Q: What does HSE06@PBE give for Sn₃Ge₂SiN₈ in Pm, monoclinic (-0.75% uniaxial strain parallel to [100])?
A: The computed electronic band gap is 2.0 eV.

Q: What does HSE03 give for SnGeO4 in Pnc2?
A: The computed electronic band gap is 2.9 eV.

Q: What does PBEsol+U give for Na₂Cu₂TeO₆ in C2/m, monoclinic?
A: The computed electronic band gap is 2.4 eV.

Q: What does HSE06@PBE give for Ge₂SiN₄ in Imma, orthorhombic?
A: The computed electronic band gap is 3.5 eV.

Q: What does PBEsol+D3(BJ) give for wurtzite BP in P63mc (-1% biaxial strain in the (0001) plane)?
A: The computed electronic band gap is 0.8 eV.
In experiments on unstrained BP (zinc blende, F-43m), the band gap is 2.0 eV.

Task: estimate the HSEsol result for YScTaNbO₈ in P2, monoclinic.
Answer: computed electronic band gap 5.2 eV

Task: estimate the HSE06@PBE result for SnGeSi14 in P-42m (-0.8% biaxial strain in the (001) plane).
Answer: computed electronic band gap 0.8 eV

Task: estimate the LDA result for MgCdZn₂O₄ in P3m1, trigonal (at a pressure of 4 GPa).
Answer: computed electronic band gap 0.6 eV

Task: estimate the PBEsol result for Ba₃HfPb₂O₉ in P4/mmm, tetragonal (at a pressure of 3 GPa).
Answer: computed electronic band gap 0.0 eV

Q: What does r2SCAN give for SiSn in Cm, monoclinic (+0.75% uniaxial strain parallel to [010])?
A: The computed electronic band gap is 0.0 eV.

Task: estimate the HSE06@PBE result for Si₃C₅ in P-43m, cubic.
Answer: computed electronic band gap 2.3 eV

Q: What does PBE give for NbW₃S₂Se₆ in Cm, monoclinic (biaxial ε∥ = -0.8%, (001) plane)?
A: The computed electronic band gap is 0.0 eV.

Q: What does HSE06@PBE give for an ultrathin sheet of ZrI₂?
A: The computed electronic band gap is 0.8 eV.

Task: estimate the LAK result for CsCl-type NdCd.
Answer: computed electronic band gap 0.0 eV

Task: estimate the PBE result for Ti2VMoSi8 in C222.
Answer: computed electronic band gap 0.0 eV

Task: estimate the PBEsol result for AgF in P63/mmc.
Answer: computed electronic band gap 0.0 eV
Experimentally, AgF (Fm-3m) has a band gap of 2.8 eV.

Task: estimate the revPBE result for CoNiSi in P6₃/mmc, hexagonal.
Answer: computed electronic band gap 0.0 eV

Task: estimate the HSE06@PBE result for CaFCl in P6₃/mmc, hexagonal (+1.5% uniaxial strain parallel to [1-100]).
Answer: computed electronic band gap 7.2 eV

Task: estimate the PBE0 result for Pb₂HfTiO₆ in P4mm, tetragonal (+1% uniaxial strain parallel to [001]).
Answer: computed electronic band gap 4.2 eV

Task: estimate the WC result for Au2CdSiS4 in I-42m (at 4 GPa) (remark: doubtful: the gap is so narrow that the bands may be crossed or inverted).
Answer: computed electronic band gap 0.1 eV

Q: What does r2SCAN give for PtNiAlAs in Pmn2₁, orthorhombic?
A: The computed electronic band gap is 0.0 eV.

Q: What does HSE06@PBE give for In₅Al₃N₈ in P3m1, trigonal?
A: The computed electronic band gap is 1.5 eV.

Task: estimate the PBEsol result for Hf2SnGeO8 in Cmmm (+1.5% biaxial strain in the (010) plane).
Answer: computed electronic band gap 1.7 eV

Task: estimate the PBE result for ZnCuIn₄O₈ in F-43m, cubic.
Answer: computed electronic band gap 0.0 eV